Computed values

rutile tin dioxide (space group P4$_2$/mnm), Sc on the Sn site, N↑ − N↓ equivalent to 1 μB at q = 0 and 0 μB at q = -1 by DFT-HSE06 (remark: the carrier changes its orbital on the way; from an extrapolated curve; such barriers missed their lab check, and real ones can be far lower) => Marcus electron-capture barrier, q = 0 0.27 eV, hole capture barrier E$_b$ (classical, CCD, initial charge state q = -1) 0.06 eV, nonradiative hole capture barrier in the Marcus approximation, charge state -1 before capture 0.07 eV
decomposition of SiH$_4$* to SiH$_3$* + H* over silicon-terminated NbSi$_2$(10-12) with preadsorbed bromine (6.5 atoms/nm²), simulation cell of 1.53 nm² in the surface plane by harmonic transition-state theory on rev-vdW-DF2 (remark: this method missed its lab check on clean surfaces' barriers; the surface itself rearranges) => log10 k$_{fwd}$ (s⁻¹) at 200 °C 4.4, log10 k$_{fwd}$ (s⁻¹) at 300 °C 5.4, log10 k$_{fwd}$ (s⁻¹) at 400 °C 6.1, log10 of the reverse rate constant in s⁻¹ at 300 °C, per site at unit coverages 5.7, log10 of the probability of reaction per impinging gas molecule at 300 °C, provided the layer does not block it -6.8